DFT results

When CrFe2 [#139] is calculated with r2SCAN meta-GGA, the PDOS(EF) of chromium 3d orbitals per eV per atom of Cr is 1.15 and the PDOS(EF) of iron 3d orbitals per eV per atom of Fe is 0.49. When Sr6PdAg2 [#14] is calculated with r2SCAN meta-GGA, the PDOS(EF) of strontium 4d orbitals per eV per atom of Sr is 0.63, the PDOS(EF) of palladium 4d orbitals per eV per atom of Pd is 0.045 and the PDOS(EF) of silver 4d orbitals per eV per atom of Ag is 0.019. When Ca2Pt3CuAs4 [#115] is calculated with r2SCAN meta-GGA, the PDOS(EF) of calcium 3d orbitals per eV per atom of Ca is 0.14, the PDOS(EF) of platinum 5d orbitals per eV per atom of Pt is 0.23, the PDOS(EF) of copper 3d orbitals per eV per atom of Cu is 0.11, the PDOS(EF) of arsenic 4s orbitals per eV per atom of As is 0.037 and the PDOS(EF) of arsenic 4p orbitals per eV per atom of As is 0.26. When La3Mg2Ag [Cmmm] is calculated with r2SCAN meta-GGA, the PDOS(EF) of lanthanum 5d orbitals per eV per atom of La is 1.21, the PDOS(EF) of lanthanum 4f orbitals per eV per atom of La is 0.089 and the PDOS(EF) of silver 4d orbitals per eV per atom of Ag is 0.096. We ran r2SCAN meta-GGA on CaAgGa3 [#63] and found that its PDOS(EF) of calcium 3d orbitals per eV per atom of Ca is 0.29, its PDOS(EF) of silver 4d orbitals per eV per atom of Ag is 0.054, its PDOS(EF) of gallium 4s orbitals per eV per atom of Ga is 0.053 and its PDOS(EF) of gallium 4p orbitals per eV per atom of Ga is 0.32. When Gd2Re2C3 [C2/m] is calculated with r2SCAN meta-GGA, the PDOS(EF) of gadolinium 5d orbitals per eV per atom of Gd is 0.29, the PDOS(EF) of gadolinium 4f orbitals per eV per atom of Gd is 0.030, the PDOS(EF) of rhenium 5d orbitals per eV per atom of Re is 0.59 and the PDOS(EF) of carbon 2p orbitals per eV per atom of C is 0.14. We ran r2SCAN meta-GGA on CaZnSn [#62] and found that its PDOS(EF) of calcium 3d orbitals per eV per atom of Ca is 0.19, its PDOS(EF) of zinc 3d orbitals per eV per atom of Zn is 0.005, its PDOS(EF) of tin 5s orbitals per eV per atom of Sn is 0.011 and its PDOS(EF) of tin 5p orbitals per eV per atom of Sn is 0.19. We ran r2SCAN meta-GGA on Cu2TiS4 [Imma] and found that its PDOS(EF) of copper 3d orbitals per eV per atom of Cu is 0.17, its PDOS(EF) of titanium 3d orbitals per eV per atom of Ti is 0.15 and its PDOS(EF) of sulfur 3p orbitals per eV per atom of S is 0.17.